First-principles data

LiMnO(AsO₄) (No. 2) by r²SCAN+U -> largest atomic moment 2.47 μB, magnetisation 0.00 T, lead of parallel spins over the best other order -17 meV per magnetic atom
Na₆MnS₄ (No. 186) by r2SCAN -> largest atomic moment 4.12 μB, magnetisation 0.00 T, lead of parallel spins over the best other order -1 meV per magnetic atom
cubic perovskite RbBeH₃ by r2SCAN -> shear modulus 45.5 GPa, Young's modulus 105 GPa
CsSnBrCl₂ perovskite (No. 123) by r2SCAN -> electronic permittivity by r2SCAN 5.73
MgRu₂Sb (No. 225) by r2SCAN -> density 9.47 g/cm³, cohesive energy 4.45 eV/atom, states at Fermi level 0.345 per eV per atom
Mn2O2(SO4) (P-42m) by PBE -> density 2.96 g/cm³, energy above competing phases 45 meV/atom, cohesive energy 4.74 eV/atom
ordered Cs₀.₅Li₀.₅AuS (No. 67) by r²SCAN+rVV10 -> energy of formation -0.77 eV/atom
ScAl (No. 63) by PBE -> largest atomic moment 0.11 μB, magnetisation 0.06 T, size of the spin polarisation at Fermi level 1 %, lead of parallel spins over the best other order 2 meV per magnetic atom
ScNi₄B (No. 191) by PBE -> energy of formation -0.47 eV/atom
MnBO₃ (No. 148), element: Mn by PBEsol+U+V -> mean U by linear response 8.17 eV, mean V to the ligands by linear response 1.10 eV, d share of the valence-band top by PBEsol+U+V 19 %
Be₂PO₂F₅ (No. 8) by PBE -> energy of formation -2.83 eV/atom
HfTi3Mo2 (Imm2) by PBE -> energy of formation -0.01 eV/atom
Cs₂KAuF₆ (No. 123) by HSE06 -> calculated band gap 2.31 eV
PrBS₃ (No. 15) by r2SCAN -> density 3.54 g/cm³
caesium telluride (No. 225) by r2SCAN -> density 3.63 g/cm³, energy above competing phases -167 meV/atom, cohesive energy 2.45 eV/atom; vs experimental value: Cs2Te (Pnma): density = 4.3 g/cm³ (pycnometric)
Cs2LiScCl6 (Fm-3m) by PBE0 -> calculated least direct gap 6.18 eV, density 3.20 g/cm³